{"compound": "KAg₂SbS₄", "space_group": "I4̄2m, No. 121", "method": "r2SCAN-L", "formation energy [eV per atom]": -0.5}
{"compound": "Au₂HfAl", "space_group": "Fm3̄m, No. 225", "method": "revPBE+D3", "formation energy [eV per atom]": -0.5}
{"compound": "Ca₂ZnSi₂O₇", "space_group": "P4̄2₁m, No. 113", "method": "RPBE", "formation energy [eV per atom]": -2.6}
{"compound": "Y₂Mo₄O₁₅", "space_group": "P2₁/c, No. 14", "method": "optB86b-vdW", "formation energy [eV per atom]": -2.6}
{"compound": "defect stannite HgIn₂Te₄", "method": "HSE06, corrected for spin-orbit coupling", "formation energy [eV per atom]": -0.4}
{"compound": "bowieite (rhodium(III) sulfide)", "method": "revPBE", "formation energy [eV per atom]": -0.4, "measured": "formation enthalpy = -243 kJ/mol, or -0.504 eV/atom (orthorhombic, 298 K)"}
{"compound": "BaZnOS (barium zinc oxysulfide)", "space_group": "Cmcm, No. 63", "method": "BEEF-vdW", "formation energy [eV per atom]": -1.9}
{"compound": "LaIr₃", "space_group": "R3̄m, No. 166", "method": "r2SCAN", "formation energy [eV per atom]": -0.6}